Simulation summary

compound & symmetry & system & theory & remark & result \\
\hline
orthorhombic Cd2 Mg1 O6 Zn3 & #21 & -0.5% biaxial strain in the (010) plane & DFT-PBE & - & mean atomic volume 13.7 Å^3/atom \\
monoclinic F8 Nb1 Sb1 & #12 & - & DFT (LDA) & doubtful: the gap is so narrow that the bands may be crossed or inverted & computed band gap 0.03 eV \\
rhombohedral B2 Ga3 P3 Sb2 & #160 & at 8 GPa & DFT-PBE & - & mean atomic volume 18.3 Å^3/atom \\
hexagonal Al1 Co2 Cu1 & #187 & - & DFT-PBE & - & c-axis Drude plasma frequency 4.544 eV; direction-averaged ρλ 10.42 10⁻¹⁶ Ω m²; basal-plane ρλ 10.25 10⁻¹⁶ Ω m²; (ρλ)_c 10.78 10⁻¹⁶ Ω m² \\